Crystal & System & Functional & Remark & E$_{vac}$ − E$_{CBM}$ [eV] \\
\hline
Te2 W1 & free-standing 2D crystal & GGA-PBEsol & - & 3.54 \\
ordered Mo$_{0.75}$W$_{0.25}$S$_2$ & free-standing 2D crystal, +0.8% biaxial strain in its plane & HSE06@PBE & - & 3.97 \\
HfSn2S4Se2 & sheet, -1.2% biaxial strain in its plane & GGA-PBE & doubtful & 5.64 \\
Mo1 Se2 & free-standing 2D crystal, on the lattice of MoS2 & LDA & - & 4.05 \\
Br1 N1 Zr1 & free-standing 2D crystal, +2% biaxial strain in its plane & RPBE & - & 4.73 \\
Ga3 S1 Se1 Te1 & free-standing 2D crystal, +0.75% biaxial strain in its plane & r²SCAN & - & 3.83 \\
Br6 Gd1 Lu1 & free-standing 2D crystal & GGA-PBE & - & 5.20 \\
GeSb2Te4 & sheet & rev-vdW-DF2 & doubtful & 4.93 \\
Sn2SeS & sheet & GGA-PBE & - & 3.16 \\
Bi1 Sb1 Sn1 Te4 & free-standing 2D crystal & WC & - & 4.37 \\
Ge1 In1 Sb1 Te4 & free-standing 2D crystal & HSE06@PBE & doubtful & 4.90 \\
Bi2 Se1 Te2 & free-standing 2D crystal, -1% biaxial strain in its plane & r2SCAN+D3(BJ) & - & 4.29 \\